| Crystal | Symmetry | Functional | Result |
|---|---|---|---|
| ZnNi₂Ce | P6₃/mmc | DFT (r2SCAN) | Ce 5d projected DOS at the Fermi level (states/eV per Ce atom) 0.83; Ce 4f projected DOS at the Fermi level (states/eV per Ce atom) 1.87; Ni 3d projected DOS at the Fermi level (states/eV per Ni atom) 0.49; Zn 3d projected DOS at the Fermi level (states/eV per Zn atom) 0.024 |
| PtAlCrO6 | P42nm | DFT (r2SCAN) | Pt 5d projected DOS at the Fermi level (states/eV per Pt atom) 0.10; Al 3p projected DOS at the Fermi level (states/eV per Al atom) 0.004; Cr 3d projected DOS at the Fermi level (states/eV per Cr atom) 0.26; O 2p projected DOS at the Fermi level (states/eV per O atom) 0.069 |
| Co₄FeTi₅ | P4/mmm | DFT (r2SCAN) | Ti 3d projected DOS at the Fermi level (states/eV per Ti atom) 0.65; Fe 3d projected DOS at the Fermi level (states/eV per Fe atom) 0.33; Co 3d projected DOS at the Fermi level (states/eV per Co atom) 0.19 |
| Y4Ni2Pd | I-42d | DFT (r2SCAN) | Y 4d projected DOS at the Fermi level (states/eV per Y atom) 0.64; Ni 3d projected DOS at the Fermi level (states/eV per Ni atom) 0.24; Pd 4d projected DOS at the Fermi level (states/eV per Pd atom) 0.13 |
| PaAgKSe₄ | P2₁/m | r2SCAN+rVV10 | Ag 4d projected DOS at the Fermi level (states/eV per Ag atom) 0.022; Pa 6d projected DOS at the Fermi level (states/eV per Pa atom) 0.036; Pa 5f projected DOS at the Fermi level (states/eV per Pa atom) 0.47; Se 4p projected DOS at the Fermi level (states/eV per Se atom) 0.075 |
| NbRuRhO₆ | P-31c | DFT (r2SCAN) | Rh 4d projected DOS at the Fermi level (states/eV per Rh atom) 0.31; Ru 4d projected DOS at the Fermi level (states/eV per Ru atom) 1.48; Nb 4d projected DOS at the Fermi level (states/eV per Nb atom) 0.16; O 2p projected DOS at the Fermi level (states/eV per O atom) 0.11 |
| MgCu2-type Al₂Ho | - | DFT (r2SCAN) | Ho 5d projected DOS at the Fermi level (states/eV per Ho atom) 1.08; Al 3p projected DOS at the Fermi level (states/eV per Al atom) 0.36 |
| V₂FeSe₅ | Cmcm | r2SCAN+rVV10 | Fe 3d projected DOS at the Fermi level (states/eV per Fe atom) 0.47; V 3d projected DOS at the Fermi level (states/eV per V atom) 0.71; Se 4p projected DOS at the Fermi level (states/eV per Se atom) 0.23 |